Relaxed structures from a DFT study of In at the coincidence interface of Ru(0001) with β-Si3N4(0001)

They can include metastable forms and reference structures, such as a clean host or a free molecule. Learned potentials proposed many of the starting structures, and made any amorphous part.

A slab (InN96Ru150Si72), relaxed in r2SCAN with the first 67 atoms held:
319
Lattice="13.5215 0 0 -6.7608 11.71 0 0 0 35.77" pbc="T T F"
N 11.282 1.07 15.294
N 2.063 1.39 15.295
N 6.953 1.432 15.294
N 4.525 4.998 15.295
N 0.169 5.326 15.295
N 8.827 5.316 15.28
N -2.257 8.893 15.28
N 2.044 9.211 15.294
N 6.948 9.215 15.28
Si 5.221 1.648 15.429
Si -1.186 2.462 15.429
Si 9.543 3.704 15.356
Si -1.563 5.524 15.421
Si 5.563 6.399 15.421
Si 2.723 7.604 15.429
Si 5.194 9.401 15.356
Si -1.219 10.318 15.356
Si -4.003 11.5 15.421
N 4.496 0.027 15.486
N -2.228 3.9 15.486
N 4.488 7.787 15.486
N 9.013 0.001 16.692
Si 10.805 0.17 16.692
Si 7.971 1.469 16.692
N 8.974 2.833 16.679
N 2.252 3.904 16.69
Si 8.375 6.158 16.708
N -4.508 7.808 16.66
Si -2.761 8.08 16.708
Si 7.904 9.185 16.708
Si 1.502 10.075 16.692
N -0.181 10.261 16.679
N 4.724 10.329 16.679
Si 1.597 2.174 16.758
N -0.166 2.264 16.848
N 4.882 2.631 16.848
Si 4.079 4.202 16.758
Si 1.082 5.337 16.758
N 2.041 6.818 16.848
N -2.109 6.414 16.856
N 6.606 6.427 16.856
N -4.501 10.583 16.856
Ru -3.128 5.488 18.645
Ru 6.313 7.772 18.645
Ru -3.189 10.163 18.645
Ru 2.24 0.791 18.666
Ru -0.457 0.888 18.69
Ru 6.22 3.066 18.69
Ru 9.002 3.11 18.708
Ru 4.955 5.45 18.666
Ru 7.588 5.405 18.734
Ru -0.438 5.472 18.666
Ru -1.716 7.775 18.734
Ru 0.995 7.76 18.69
Ru -0.434 10.147 18.708
Ru -5.877 10.243 18.734
Ru 4.95 10.166 18.708
Ru 4.944 0.763 18.763
Ru 3.578 3.05 18.85
Ru -1.814 3.144 18.763
Ru 0.849 3.183 18.85
Ru 2.329 5.48 18.85
Ru -4.508 7.808 18.815
Ru 3.627 7.806 18.763
Ru 7.614 0.785 18.866
Ru 10.392 0.82 18.866
Ru 2.272 10.108 18.866
In -4.433 9.279 5.178
N 11.269 3.896 6.498
N 4.526 7.796 6.495
N -2.268 11.708 6.505
N 11.259 1.055 6.692
N 2.047 1.412 6.709
N 6.948 1.417 6.711
N 4.483 4.951 6.702
N 0.216 5.317 6.702
N 8.816 5.338 6.688
N -2.336 8.889 6.679
N 2.073 9.233 6.693
N 7.012 9.199 6.704
Si -4.107 11.606 6.702
Si 12.09 2.404 6.944
Si 9.572 3.941 6.933
Si -1.365 5.339 6.947
Si 5.316 6.293 6.947
Si 2.822 7.841 6.946
Si 5.409 9.236 6.941
Si -1.473 10.252 6.935
Si 5.359 1.424 6.958
Si 10.761 0.186 8.044
Si 7.964 1.419 8.046
Si 1.555 2.276 8.042
Si 8.291 6.185 8.048
N 9.003 7.806 8.045
Si 1.537 10.093 8.04
N 9.056 2.848 8.137
N 2.25 3.9 8.082
Si 3.995 4.074 8.059
Si 1.221 5.316 8.055
N -2.062 6.346 8.145
N 2.302 6.748 8.15
Si -2.765 7.984 8.065
Si 7.979 9.248 8.125
N 4.725 10.241 8.133
N -0.25 10.277 8.125
N 2.248 11.703 8.068
N 4.689 2.437 8.164
N -0.236 2.519 8.153
N 6.521 6.417 8.15
N -4.5 10.657 8.166
N -2.255 3.905 9.546
N 4.501 7.801 9.547
N -2.248 11.702 9.55
N 11.291 1 9.563
N 1.986 1.433 9.573
N 7.003 1.467 9.57
Si 5.242 1.617 9.623
Si -1.216 2.448 9.618
Si 9.492 3.731 9.606
N 4.531 4.902 9.574
N 8.739 5.332 9.56
N 0.245 5.38 9.572
Si -1.51 5.524 9.623
Si 5.533 6.345 9.625
Si 2.724 7.633 9.622
N -2.23 8.803 9.557
N 1.981 9.232 9.562
N 6.988 9.263 9.588
Si 5.234 9.42 9.618
Si -1.223 10.257 9.606
Si -4.031 11.548 9.585
N 9.012 -0.001 11.014
Si 10.765 0.187 11.005
Si 7.973 1.427 11.005
Si 1.536 2.289 11.007
N -0.23 2.468 11.046
N 9.011 2.866 11.025
N 2.252 3.904 11.021
Si 4.006 4.083 11.014
Si 1.216 5.329 11.014
Si 8.291 6.197 11
N -2.025 6.375 11.044
N 6.529 6.369 11.044
N 2.248 6.769 11.048
N 9.011 7.809 10.993
Si -2.755 7.988 11.002
Si 7.984 9.246 11.016
Si 1.535 10.096 11.003
N -0.228 10.268 11.022
N 4.728 10.277 11.028
N -4.51 10.681 11.037
N 4.736 2.471 11.05
N 11.288 1.031 12.447
N 6.984 1.455 12.449
N 8.771 5.328 12.438
N -2.239 8.838 12.437
N 2.008 9.225 12.447
N 6.985 9.26 12.446
N 4.504 0.002 12.494
N 2.009 1.423 12.456
Si 5.222 1.618 12.501
Si -1.211 2.474 12.499
Si 9.512 3.719 12.467
N -2.252 3.906 12.492
N 4.524 4.934 12.457
N 0.223 5.356 12.456
Si -1.535 5.519 12.498
Si 5.544 6.374 12.498
Si 2.746 7.618 12.5
N 4.506 7.803 12.492
Si 5.222 9.418 12.471
Si -1.218 10.285 12.466
Si -4.014 11.528 12.489
N 9.013 0.001 13.912
Si 10.775 0.183 13.883
Si 7.975 1.437 13.883
Si 1.538 2.286 13.894
N -0.219 2.464 13.941
N 4.736 2.484 13.942
N 9.019 2.868 13.892
N 2.252 3.904 13.92
Si 4.01 4.093 13.896
Si 1.209 5.331 13.896
Si 8.296 6.196 13.874
N -2.031 6.381 13.937
N 6.539 6.375 13.937
N 2.241 6.764 13.941
N -4.508 7.808 13.89
Si -2.753 7.994 13.874
Si 7.977 9.238 13.878
Si 1.528 10.093 13.883
N -0.232 10.281 13.891
N 4.73 10.273 13.893
N -4.51 10.668 13.936
Ru 0.914 1.539 20.808
Ru 3.59 1.502 20.829
Ru 6.286 1.566 20.815
Ru 11.733 1.576 20.816
Ru -0.495 3.942 20.829
Ru 4.968 3.925 20.808
Ru 7.648 3.887 20.795
Ru 10.34 3.92 20.768
Ru 0.873 6.242 20.807
Ru 9.008 6.203 20.791
Ru 3.66 6.261 20.828
Ru -3.117 8.603 20.791
Ru -0.434 8.584 20.795
Ru 2.259 8.563 20.817
Ru 4.985 8.6 20.769
Ru 7.627 8.61 20.79
Ru -1.807 10.896 20.767
Ru 6.304 10.946 20.793
Ru 8.99 1.581 20.888
Ru 2.252 3.902 20.854
Ru -1.828 6.235 20.871
Ru 6.312 6.271 20.871
Ru -4.49 10.912 20.87
Ru 0.893 10.898 20.888
Ru 3.634 10.937 20.889
Ru 2.248 0.774 22.945
Ru 0.883 3.119 22.949
Ru 3.617 3.111 22.948
Ru -0.456 5.472 22.944
Ru 2.256 5.483 22.948
Ru 4.963 5.466 22.944
Ru 7.664 5.462 22.939
Ru 10.348 5.46 22.947
Ru -1.802 7.812 22.941
Ru 6.311 7.825 22.947
Ru -3.144 10.141 22.947
Ru 7.656 10.15 22.94
Ru 4.962 0.765 22.965
Ru 7.645 0.777 22.958
Ru 10.369 0.797 22.958
Ru 13.065 0.785 22.954
Ru 6.306 3.119 22.953
Ru 9.012 3.145 22.954
Ru 11.701 3.129 22.964
Ru -4.509 7.808 22.959
Ru 0.906 7.809 22.953
Ru 3.616 7.819 22.965
Ru -0.471 10.139 22.955
Ru 2.265 10.141 22.957
Ru 4.976 10.141 22.955
Ru 0.903 1.562 25.111
Ru 3.601 1.56 25.109
Ru 6.306 1.564 25.114
Ru 9.011 1.562 25.114
Ru 11.721 1.561 25.115
Ru -0.451 3.905 25.109
Ru 2.252 3.902 25.088
Ru 4.954 3.904 25.111
Ru 7.658 3.905 25.107
Ru 10.361 3.906 25.112
Ru -1.807 6.245 25.115
Ru 0.899 6.241 25.111
Ru 3.606 6.241 25.11
Ru 6.31 6.247 25.114
Ru 9.01 6.244 25.103
Ru -3.155 8.585 25.102
Ru -0.453 8.584 25.107
Ru 2.25 8.581 25.114
Ru 4.96 8.588 25.113
Ru 7.661 8.588 25.102
Ru -4.507 10.925 25.116
Ru -1.806 10.923 25.113
Ru 0.901 10.926 25.115
Ru 3.605 10.929 25.116
Ru 6.311 10.929 25.109
Ru -0.449 0.779 27.248
Ru 2.252 0.779 27.237
Ru 4.955 0.777 27.25
Ru 7.661 0.779 27.24
Ru 10.364 0.778 27.241
Ru 0.9 3.121 27.241
Ru 3.604 3.119 27.241
Ru 6.307 3.122 27.248
Ru 9.011 3.122 27.241
Ru -0.453 5.462 27.237
Ru 2.252 5.463 27.24
Ru 4.956 5.463 27.236
Ru 7.662 5.464 27.239
Ru 10.362 5.465 27.242
Ru -1.807 7.805 27.24
Ru 0.898 7.802 27.249
Ru 6.311 7.806 27.242
Ru -3.157 10.143 27.242
Ru -0.452 10.144 27.241
Ru 2.252 10.146 27.242
Ru 4.958 10.148 27.241
Ru 7.661 10.144 27.24
Ru 11.716 3.122 27.251
Ru 3.606 7.804 27.251
Ru 9.013 7.804 27.253
Ru 0.899 1.563 29.289
Ru 3.604 1.557 29.288
Ru 6.309 1.561 29.288
Ru 9.012 1.559 29.288
Ru 11.718 1.558 29.288
Ru -0.453 3.9 29.288
Ru 2.253 3.901 29.281
Ru 4.953 3.899 29.288
Ru 7.662 3.901 29.287
Ru 10.363 3.903 29.287
Ru -1.804 6.243 29.293
Ru 0.903 6.242 29.288
Ru 3.604 6.243 29.288
Ru 6.307 6.242 29.293
Ru 9.012 6.243 29.29
Ru -3.156 8.585 29.29
Ru -0.454 8.585 29.288
Ru 2.25 8.582 29.288
Ru 4.959 8.586 29.288
Ru 7.66 8.585 29.29
Ru -4.509 10.929 29.294
Ru -1.806 10.924 29.288
Ru 0.901 10.927 29.288
Ru 3.603 10.928 29.289
Ru 6.31 10.925 29.287

A slab (InN96Ru150Si72), relaxed in r2SCAN with the first 67 atoms held:
319
Lattice="13.5215 0 0 -6.7608 11.71 0 0 0 35.77" pbc="T T F"
N 11.282 1.07 15.294
N 2.063 1.39 15.295
N 6.953 1.432 15.294
N 4.525 4.998 15.295
N 0.169 5.326 15.295
N 8.827 5.316 15.28
N -2.257 8.893 15.28
N 2.044 9.211 15.294
N 6.948 9.215 15.28
Si 5.221 1.648 15.429
Si -1.186 2.462 15.429
Si 9.543 3.704 15.356
Si -1.563 5.524 15.421
Si 5.563 6.399 15.421
Si 2.723 7.604 15.429
Si 5.194 9.401 15.356
Si -1.219 10.318 15.356
Si -4.003 11.5 15.421
N 4.496 0.027 15.486
N -2.228 3.9 15.486
N 4.488 7.787 15.486
N 9.013 0.001 16.692
Si 10.805 0.17 16.692
Si 7.971 1.469 16.692
N 8.974 2.833 16.679
N 2.252 3.904 16.69
Si 8.375 6.158 16.708
N -4.508 7.808 16.66
Si -2.761 8.08 16.708
Si 7.904 9.185 16.708
Si 1.502 10.075 16.692
N -0.181 10.261 16.679
N 4.724 10.329 16.679
Si 1.597 2.174 16.758
N -0.166 2.264 16.848
N 4.882 2.631 16.848
Si 4.079 4.202 16.758
Si 1.082 5.337 16.758
N 2.041 6.818 16.848
N -2.109 6.414 16.856
N 6.606 6.427 16.856
N -4.501 10.583 16.856
Ru -3.128 5.488 18.645
Ru 6.313 7.772 18.645
Ru -3.189 10.163 18.645
Ru 2.24 0.791 18.666
Ru -0.457 0.888 18.69
Ru 6.22 3.066 18.69
Ru 9.002 3.11 18.708
Ru 4.955 5.45 18.666
Ru 7.588 5.405 18.734
Ru -0.438 5.472 18.666
Ru -1.716 7.775 18.734
Ru 0.995 7.76 18.69
Ru -0.434 10.147 18.708
Ru -5.877 10.243 18.734
Ru 4.95 10.166 18.708
Ru 4.944 0.763 18.763
Ru 3.578 3.05 18.85
Ru -1.814 3.144 18.763
Ru 0.849 3.183 18.85
Ru 2.329 5.48 18.85
Ru -4.508 7.808 18.815
Ru 3.627 7.806 18.763
Ru 7.614 0.785 18.866
Ru 10.392 0.82 18.866
Ru 2.272 10.108 18.866
In 3.483 10.907 5.18
N 4.496 0.006 6.498
N 11.251 3.892 6.495
N 4.51 7.818 6.505
N 11.221 1.04 6.709
N 2.042 1.437 6.699
N 6.969 1.406 6.694
N 4.507 4.982 6.717
N 0.202 5.298 6.699
N 8.804 5.351 6.69
N -2.264 8.864 6.689
N 6.958 9.235 6.697
N 2.106 9.286 6.685
Si 5.341 9.464 6.692
Si 2.794 0.042 6.944
Si 5.383 1.45 6.945
Si 9.551 3.959 6.936
Si -1.38 5.345 6.945
Si 2.854 7.858 6.947
Si -1.456 10.224 6.936
Si 12.054 2.41 6.952
Si 5.31 6.355 6.957
Si 1.212 5.334 8.048
Si 8.289 6.214 8.047
Si -2.769 7.995 8.043
Si 7.952 9.227 8.03
N 9.017 0.011 8.052
Si 10.779 0.178 8.128
Si 7.967 1.437 8.052
Si 1.537 2.3 8.052
N -0.257 2.499 8.146
N 9.055 2.855 8.139
N 2.248 3.912 8.077
Si 4.004 4.103 8.054
N -2.069 6.342 8.146
N 2.264 6.788 8.139
N -4.51 7.812 8.067
Si 1.535 10.112 8.069
N -0.236 10.322 8.134
N 4.696 2.444 8.152
N 6.524 6.43 8.16
N 4.716 10.279 8.156
N -4.464 10.656 8.15
N 4.506 0.001 9.546
N -2.257 3.913 9.547
N 4.496 7.806 9.549
N 11.287 1.028 9.594
N 1.977 1.433 9.57
N 7.005 1.475 9.566
Si 5.243 1.625 9.623
Si -1.221 2.469 9.634
Si 9.487 3.746 9.61
N 4.527 4.91 9.577
N 8.738 5.336 9.56
N 0.243 5.379 9.569
Si -1.513 5.534 9.619
Si 5.537 6.361 9.621
Si 2.732 7.64 9.622
N -2.226 8.808 9.559
N 1.977 9.24 9.563
N 7.006 9.274 9.559
Si 5.254 9.428 9.57
Si -1.224 10.256 9.608
Si -4.035 11.541 9.616
N 9.016 0.002 11.007
Si 10.775 0.176 11.022
Si 7.977 1.432 11.007
Si 1.537 2.296 11.013
N 4.735 2.474 11.047
N 9.01 2.871 11.025
N 2.251 3.907 11.019
Si 4.007 4.092 11.013
Si 1.214 5.333 11.011
Si 8.291 6.201 10.999
N -2.023 6.379 11.044
N 6.529 6.373 11.047
N 2.243 6.774 11.044
N -4.508 7.809 11.002
Si -2.757 7.992 10.998
Si 7.974 9.236 10.992
Si 1.533 10.101 11.008
N -0.229 10.278 11.024
N 4.741 10.275 11.017
N -4.511 10.677 11.043
N -0.227 2.477 11.051
N 6.984 1.456 12.447
N 8.77 5.329 12.439
N -2.239 8.839 12.438
N 2.006 9.226 12.447
N 6.987 9.257 12.437
N 4.503 0.004 12.492
N 11.292 1.031 12.455
N 2.009 1.423 12.456
Si 5.222 1.619 12.5
Si -1.212 2.477 12.505
Si 9.511 3.723 12.469
N -2.252 3.907 12.492
N 4.523 4.936 12.457
N 0.223 5.356 12.455
Si -1.536 5.522 12.496
Si 5.545 6.378 12.497
Si 2.748 7.619 12.499
N 4.505 7.803 12.494
Si 5.225 9.419 12.459
Si -1.219 10.284 12.468
Si -4.015 11.526 12.495
N 9.014 0.001 13.91
Si 10.778 0.179 13.887
Si 7.975 1.437 13.884
Si 1.539 2.287 13.896
N -0.218 2.466 13.942
N 4.736 2.485 13.941
N 9.019 2.868 13.892
N 2.252 3.905 13.919
Si 4.011 4.095 13.896
Si 1.208 5.333 13.895
Si 8.296 6.197 13.874
N -2.031 6.381 13.937
N 6.538 6.376 13.938
N 2.239 6.766 13.94
N -4.508 7.808 13.893
Si -2.754 7.994 13.873
Si 7.974 9.235 13.872
Si 1.528 10.094 13.884
N -0.232 10.283 13.892
N 4.732 10.271 13.89
N -4.511 10.667 13.937
Ru 0.914 1.539 20.808
Ru 3.59 1.502 20.829
Ru 6.286 1.566 20.815
Ru 11.733 1.576 20.816
Ru -0.495 3.942 20.829
Ru 4.968 3.925 20.808
Ru 7.649 3.887 20.795
Ru 10.34 3.92 20.768
Ru 0.873 6.242 20.807
Ru 9.008 6.203 20.791
Ru 3.66 6.261 20.828
Ru -3.118 8.603 20.791
Ru -0.434 8.584 20.795
Ru 2.259 8.563 20.817
Ru 4.985 8.6 20.769
Ru 7.627 8.61 20.79
Ru -1.807 10.896 20.767
Ru 6.304 10.946 20.793
Ru 8.991 1.581 20.888
Ru 2.252 3.902 20.853
Ru -1.828 6.235 20.871
Ru 6.312 6.271 20.871
Ru -4.49 10.912 20.87
Ru 0.894 10.898 20.888
Ru 3.634 10.937 20.889
Ru 2.248 0.774 22.945
Ru 0.883 3.119 22.949
Ru 3.617 3.111 22.948
Ru -0.456 5.472 22.944
Ru 2.256 5.483 22.948
Ru 4.963 5.466 22.944
Ru 7.664 5.462 22.939
Ru 10.348 5.46 22.947
Ru -1.802 7.812 22.94
Ru 6.311 7.825 22.947
Ru -3.144 10.141 22.947
Ru 7.656 10.15 22.94
Ru 4.962 0.765 22.965
Ru 7.645 0.777 22.958
Ru 10.369 0.797 22.958
Ru 13.065 0.785 22.954
Ru 6.306 3.119 22.953
Ru 9.012 3.145 22.954
Ru 11.701 3.129 22.964
Ru -4.509 7.808 22.959
Ru 0.906 7.81 22.953
Ru 3.616 7.819 22.965
Ru -0.471 10.139 22.955
Ru 2.265 10.141 22.958
Ru 4.976 10.141 22.955
Ru 0.903 1.562 25.111
Ru 3.601 1.56 25.109
Ru 6.306 1.564 25.114
Ru 9.011 1.562 25.114
Ru 11.721 1.561 25.115
Ru -0.451 3.905 25.109
Ru 2.252 3.903 25.088
Ru 4.954 3.904 25.111
Ru 7.658 3.905 25.107
Ru 10.361 3.907 25.112
Ru -1.807 6.245 25.115
Ru 0.899 6.241 25.111
Ru 3.606 6.242 25.11
Ru 6.31 6.247 25.114
Ru 9.01 6.244 25.103
Ru -3.155 8.585 25.102
Ru -0.453 8.584 25.107
Ru 2.25 8.581 25.114
Ru 4.96 8.588 25.113
Ru 7.661 8.589 25.102
Ru -4.507 10.925 25.116
Ru -1.806 10.923 25.113
Ru 0.901 10.926 25.115
Ru 3.605 10.929 25.116
Ru 6.311 10.929 25.109
Ru -0.449 0.779 27.248
Ru 2.252 0.779 27.237
Ru 4.955 0.777 27.25
Ru 7.661 0.779 27.24
Ru 10.364 0.779 27.241
Ru 0.899 3.121 27.241
Ru 3.604 3.12 27.241
Ru 6.307 3.122 27.248
Ru 9.011 3.122 27.241
Ru -0.453 5.462 27.237
Ru 2.252 5.463 27.24
Ru 4.956 5.463 27.236
Ru 7.662 5.464 27.239
Ru 10.362 5.465 27.242
Ru -1.807 7.805 27.24
Ru 0.898 7.802 27.249
Ru 6.311 7.806 27.242
Ru -3.157 10.143 27.242
Ru -0.452 10.144 27.241
Ru 2.252 10.146 27.242
Ru 4.958 10.148 27.241
Ru 7.661 10.144 27.24
Ru 11.716 3.122 27.251
Ru 3.606 7.804 27.251
Ru 9.013 7.804 27.253
Ru 0.899 1.563 29.289
Ru 3.604 1.558 29.288
Ru 6.309 1.561 29.288
Ru 9.012 1.559 29.288
Ru 11.718 1.558 29.288
Ru -0.453 3.9 29.288
Ru 2.253 3.901 29.281
Ru 4.953 3.899 29.288
Ru 7.662 3.901 29.287
Ru 10.363 3.903 29.288
Ru -1.804 6.243 29.293
Ru 0.903 6.242 29.288
Ru 3.604 6.244 29.288
Ru 6.307 6.242 29.293
Ru 9.012 6.243 29.29
Ru -3.156 8.585 29.29
Ru -0.454 8.585 29.288
Ru 2.25 8.582 29.288
Ru 4.959 8.586 29.288
Ru 7.66 8.585 29.29
Ru -4.509 10.929 29.294
Ru -1.806 10.924 29.288
Ru 0.901 10.928 29.288
Ru 3.603 10.928 29.289
Ru 6.31 10.925 29.287
